C7H5ClN2O3 (No. 14) was studied in r2SCAN+rVV10, where its computed Eg equals 2.7 eV. Within r2SCAN+rVV10, Cs3KCu2Cl6 (No. 164) is found to have a CBM effective mass of 0.58 m₀. CsMg2Zn2P3 (No. 115) was studied in r2SCAN shifted to the HSE06 gap, where its computed absorption onset energy minus bandgap equals 0.55 eV, its direct absorption edge (α = 10 μm⁻¹) equals 3.17 eV, its direct optical absorption coefficient α at λ = 589 nm equals 0.26 per μm and its η_max of an ideal 0.5 μm thick solar cell (direct transitions only) equals 12.4 %. Within r2SCAN+rVV10, Sc3ZrBi4 (No. 65) is found to have a reflectance at 450 nm of 46 %, a reflectance at 550 nm of 46 %, a reflectance at 633 nm of 47 % and a reflectance at 650 nm of 47 %. Within r²SCAN, VPd4Al (No. 123) is found to have a mean V Bader volume of 10.4 Å^3, a mean Pd Bader volume of 17.8 Å^3 and a mean Al Bader volume of 5.3 Å^3. In5P3Te3 (Pmm2) was studied in r2SCAN+rVV10, where its Pugh ratio (K/G) equals 1.98, its longitudinal speed of sound equals 3.81 km/s, its transverse sound velocity equals 2.09 km/s, its average elastic wave velocity vm equals 2.33 km/s, its Debye temperature (ΘD) equals 224 K and its theoretical minimum κL equals 0.46 W m-1 K-1. Within r²SCAN, La2IrB10 (No. 55) is found to have a reflectance dip wavelength of 470 nm and a dip reflectivity R_dip of 33 %. Y6PtTe3S2 (No. 12) was studied in r2SCAN+rVV10, where its Y 4d partial density of states at the Fermi level per eV per Y atom equals 0.49, its Pt 5d partial density of states at the Fermi level per eV per Pt atom equals 0.10, its Te 5s partial density of states at the Fermi level per eV per Te atom equals 0.005, its Te 5p partial density of states at the Fermi level per eV per Te atom equals 0.073 and its S 3p partial density of states at the Fermi level per eV per S atom equals 0.040. Within r²SCAN, CaRhIrGa2 (No. 119) is found to have a ħω_p of 2.90 eV, a √⟨v_F²⟩ of 5.24 ×10⁵ m/s, a ρ0λ product of 31.8 ×10⁻¹⁶ Ω m², an ωp,min of 2.13 eV, a ħω_p (max) of 3.21 eV and a resistivity × MFP along the best axis of 26.7 ×10⁻¹⁶ Ω m². Within r2SCAN + spin-orbit coupling, NaTlF4 (No. 152) is found to have a spin-orbit-induced spin splitting in the valence band of 4 meV and a conduction band spin-splitting energy of 0.00 meV. CaNi4Cu (No. 216) was studied in r²SCAN, where its CIELAB lightness L* equals 82, its CIE a* equals -2, its yellowness (b*) equals 0.00 and its C*ab equals 2. LaNi5Si3 (No. 63) was studied in r²SCAN, where its single-crystal elastic constant C11 equals 246 GPa, its single-crystal elastic constant C12 equals 110 GPa, its single-crystal elastic constant C13 equals 114 GPa, its single-crystal elastic constant C22 equals 295 GPa, its single-crystal elastic constant C23 equals 97.8 GPa and its single-crystal elastic constant C33 equals 267 GPa. Within r²SCAN, CaIrSn (No. 62) is found to have a ħω_p of 3.95 eV, a √⟨v_F²⟩ of 4.97 ×10⁵ m/s, a ρ0λ product of 16.4 ×10⁻¹⁶ Ω m², an ωp,min of 3.23 eV, a ħω_p (max) of 4.82 eV and a resistivity × MFP along the best axis of 11.1 ×10⁻¹⁶ Ω m². Within r²SCAN, Hf2CoNiIr2Al2 (No. 115) is found to have a single-crystal elastic constant C11 of 317 GPa, a single-crystal elastic constant C12 of 112 GPa, a single-crystal elastic constant C13 of 168 GPa, a single-crystal elastic constant C33 of 262 GPa, a single-crystal elastic constant C44 of 99.9 GPa and a single-crystal elastic constant C66 of 44.4 GPa. Rb2K2IrO4 (No. 12) was studied in r2SCAN shifted to the HSE06 gap, where its refractive index at 589 nm for light polarized at 33° to a equals 1.74, its index of refraction along b at a wavelength of 589 nm equals 2.05 and its refractive index n for 589 nm light polarised at 51° to the c axis equals 2.05. Mn4GaSnC2 (No. 187) was studied in r²SCAN, where its density of states at the Fermi level equals 0.46 per eV per atom. Within r²SCAN, neptunium sesquisulfide (No. 62) is found to have a mean Bader effective charge QB of Np of 1.86 e and a mean Bader effective charge QB of S of -1.24 e. La2Pd6BAs (No. 166) was studied in r²SCAN, where its ε2^inter(3 eV) equals 9.7 and its ε2^inter(5 eV) equals 8.6. Within r²SCAN, HfAgSi (P-6m2) is found to have an interband ε2 averaged over 800–2500 nm of 30. Within r²SCAN, LaGaSn2 (No. 123) is found to have an ε2^inter(0.5 eV) of 126, an ε2^inter(0.75 eV) of 82, an ε2^inter(1 eV) of 54, an ε2^inter(1.25 eV) of 46, an ε2^inter(1.5 eV) of 36 and an ε2^inter(2 eV) of 22. Co7Ga3 (No. 12) was studied in r²SCAN, where its per-atom electron population of the occupied Co(3d) states equals 7.8, its centroid of the occupied Co 3d PDOS (EF = 0) equals -2.68 eV, its per-atom electron population of the occupied Ga(4s) states equals 1.2, its centroid of the occupied Ga 4s PDOS (EF = 0) equals -7.82 eV, its per-atom electron population of the occupied Ga(4p) states equals 2.6 and its centroid of the occupied Ga 4p PDOS (EF = 0) equals -4.39 eV. Within r2SCAN+U, Fe2(O2)F5 (No. 74) is found to have a mean Fe Bader volume of 8.2 Å^3, a mean O Bader volume of 12.4 Å^3 and a mean F Bader volume of 14.2 Å^3. Within r2SCAN+rVV10 shifted to the HSE06 gap, Na2CaThSe4 (No. 10) is found to have a refractive index n for 589 nm light polarised at 37° to the c axis of 2.37, an index of refraction along b at a wavelength of 589 nm of 2.50 and a refractive index at 589 nm for light polarized at 17° to a of 2.52. Within r²SCAN, CaPt3B (No. 99) is found to have a density of states at the Fermi energy including spin-orbit interaction of 0.34 per eV per atom and a spin-orbit-corrected cohesive energy E_coh of 5.48 eV per atom.